Q: What does DFT (LDA) give for Y substituting for Hf in hafnium oxide (HfO2) (space group P4_2/nmc) (1 in every 8 substituted)?
A: The calculated widest gap near the Fermi level is 4.618 eV and the calculated gap between filled and empty levels is 0.000 eV.
Experiment gives undoped HfO2 (phase not stated) a band gap of 5.8 eV.

Task: estimate the DFT-r2SCAN result for a neutral Cr vacancy in K3NaCr2O8 (space group P-3m1) (28-atom cell).
Answer: calculated widest gap near the Fermi level 2.089 eV and calculated gap between filled and empty levels 2.089 eV

Q: What does DFT-HSE06 give for indium gallium aluminum nitride (InGa4AlN6) (space group P3m1)?
A: The calculated widest gap near the Fermi level is 2.244 eV and the calculated gap between filled and empty levels is 2.244 eV.

Q: What does DFT-PBEsol give for a neutral Cl vacancy in beta-MgCl2 (space group P-3m1) (under +1% of biaxial strain in the (0001) plane, 27-atom cell)?
A: The calculated widest gap near the Fermi level is 3.114 eV and the calculated gap between filled and empty levels is 0.556 eV.
In experiments on undoped MgCl2 (R-3m), the band gap is 9.2 eV.

Task: estimate the DFT (LDA) result for P substituting for Se (site 7 of 7) in W2Mo2SSe7 (space group Cm) (1 in every 14 substituted).
Answer: calculated widest gap near the Fermi level 0.421 eV and calculated gap between filled and empty levels 0.000 eV

Task: estimate the DFT-PBEsol result for K2TaNbO6 (space group Fm-3m).
Answer: calculated widest gap near the Fermi level 1.796 eV and calculated gap between filled and empty levels 1.796 eV
Experiment gives KTa0.5Nb0.5O3 (alloy) a band gap of 3.6 eV.

Task: estimate the revPBE result for Sb substituting for Se (3-fold site) in a sheet of Bi2Se3 (16.7% Sb) (remark: doubtful: the k-mesh, or the interpolation on it, may be too coarse).
Answer: calculated widest gap near the Fermi level 0.329 eV

Task: estimate the optB88-vdW result for SrTiO3 (space group P4mm) (under -0.8% of biaxial strain in the (001) plane).
Answer: calculated widest gap near the Fermi level 1.914 eV and calculated gap between filled and empty levels 1.914 eV
Experiment gives unstrained SrTiO3 (cubic perovskite, Pm-3m) a band gap of 3.2 eV.